Simulation summary

Q: What does harmonic transition-state theory on rev-vdW-DF2 give for the reaction MoO2(acac)2* → MoO2(CH3C(O)CHC(CH2)O)(acac)* + H* on Mo(321) precovered with 5.4 Si per nm² (1.67 nm² cell, acac: acetylacetonate) (remark: this method missed its lab check on clean surfaces' barriers; may be too fast, as any rise to the separated fragments isn't counted)?
A: The log10 of the forward rate constant in s⁻¹ (200 °C) is 7.0, the log10 of the forward rate constant in s⁻¹ (300 °C) is 7.9, the log10 of the forward rate constant in s⁻¹ (400 °C) is 8.6 and the log10 of the reaction probability per collision from the gas (300 °C) is 0.0.

Q: What does harmonic transition-state theory on r2SCAN+rVV10//rev-vdW-DF2 give for SiF3(ads) → SiF2(ads) + F(ads) on the Ir(100) surface (remark: the same calculation in rev-vdW-DF2 missed its lab check on barriers)?
A: The log10 of the forward rate constant in s⁻¹ (200 °C) is -0.9, the log10 of the forward rate constant in s⁻¹ (300 °C) is 1.4, the log10 of the forward rate constant in s⁻¹ (400 °C) is 3.1 and the log10 of the backward rate constant in s⁻¹ (300 °C, per site at unit coverages) is 7.5.

Task: estimate the harmonic transition-state theory on r2SCAN+rVV10//rev-vdW-DF2 result for the reaction Rh(CH2CHCHCH2)(Cp)* + O* → Rh(cyclo[CCHCHCHCH])(CH2CHCHCH2)* + OH* on Rh(211) precovered with 7.9 O per nm² (1.78 nm² cell) (remark: the same calculation in rev-vdW-DF2 missed its lab check on clean surfaces' barriers; the layer rearranges into a higher form than its reference, and a lower one may exist; the barrier may be too high, as the path starts above the reactants' lowest state; the surface itself rearranges; the slab's lower magnetic state isn't used; may be too fast, as any rise to the separated fragments isn't counted).
Answer: log10 of the forward rate constant in s⁻¹ (200 °C, per site at unit coverages) -4.9, log10 of the forward rate constant in s⁻¹ (300 °C, per site at unit coverages) -1.7 and log10 of the forward rate constant in s⁻¹ (400 °C, per site at unit coverages) 0.5

Q: What does harmonic transition-state theory on optB88-vdW//rev-vdW-DF2 give for (CH3)3CNH2* → CH3C(CH2)(CH3)NH2* + H* on Ru(0001) with 3.1 nm⁻² of preadsorbed N,N'-dimethylacetamidinate (1.59 nm² cell, Me-amd: N,N'-dimethylacetamidinate) (remark: the same calculation in rev-vdW-DF2 missed its lab check on clean surfaces' barriers; may be too fast, as any rise to the separated fragments isn't counted)?
A: The log10 of the forward rate constant in s⁻¹ (200 °C) is -1.8, the log10 of the forward rate constant in s⁻¹ (300 °C) is 0.3, the log10 of the forward rate constant in s⁻¹ (400 °C) is 1.8 and the log10 of the reaction probability per collision from the gas (300 °C, if the layer doesn't block it) is -11.5.